With HSE06, we obtain for TaPd₉Ga₂ (I4/mmm, no. 139) (I4/mmm chemical order, 56% hetero-pairs) (remark: doubtful: it includes the strain energy of another functional's geometry) an E − E(P4/mmm ordering) of 5.411 meV atom⁻¹.
With r2SCAN, we obtain for Ti3RuZn2 (I4/mmm) (I4/mmm order with 56% unlike pairs) an E − E(P4/mmm ordering) of 24.15 meV atom⁻¹.
With r2SCAN+SOC, we obtain for TaNb₂Mo₃ (I4/mmm, no. 139) (I4/mmm chemical order, 56% hetero-pairs) (remark: doubtful: it includes the strain energy of another functional's geometry) an E − E(P4/mmm ordering) of 0.441 meV atom⁻¹.
With PBEsol, we obtain for Sc₄Ru₃Pd (Cmmm, no. 65) (remark: doubtful) an E − E(P4/mmm ordering) of -8.827 meV atom⁻¹.
Calculations on Au₉AgIn₂ (I4/mmm, no. 139) (I4/mmm chemical order, 56% hetero-pairs) with vdW-DF2 (remark: doubtful: it includes the strain energy of another functional's geometry) yield an E − E(P4/mmm ordering) of -1.280 meV atom⁻¹.
Calculations on FeCo₂Al₃ (I4/mmm, no. 139) (I4/mmm chemical order, 56% hetero-pairs) with HISS (remark: doubtful: it includes the strain energy of another functional's geometry) yield an E − E(P4/mmm ordering) of 35.23 meV atom⁻¹.
With MS0, we obtain for Pb₃CdS₄ (I4/mmm, no. 139) (remark: doubtful: it includes the strain energy of another functional's geometry) an E − E(P4/mmm ordering) of 6.271 meV atom⁻¹.
With HSEsol, we obtain for La₂AsN (Fd-3m, no. 227) (remark: doubtful: it includes the strain energy of another functional's geometry) an E − E(P4/mmm ordering) of -240.4 meV atom⁻¹.
Calculations on Sc₃HfAg₄ (I4/mmm, no. 139) (I4/mmm chemical order, 42% hetero-pairs) with PET-OMat-S (machine-learned potential) yield an E − E(P4/mmm ordering) of 4.816 meV atom⁻¹.
Calculations on Zr₃RuZn₂ (I4/mmm, no. 139) (I4/mmm chemical order, 67% hetero-pairs) with r2SCAN+SOC (remark: doubtful: it includes the strain energy of another functional's geometry) yield an E − E(P4/mmm ordering) of 48.98 meV atom⁻¹.
With HSE06, we obtain for ordered In₀.₅Ga₀.₅Se (R-3m, no. 166) (remark: doubtful: it includes the strain energy of another functional's geometry) an E − E(P4/mmm ordering) of -35.04 meV atom⁻¹.
Calculations on ScZr₃Cu₄ (I4/mmm, no. 139) (I4/mmm chemical order, 42% hetero-pairs) with PET-OMat-S (machine-learned potential) yield an E − E(P4/mmm ordering) of 3.971 meV atom⁻¹.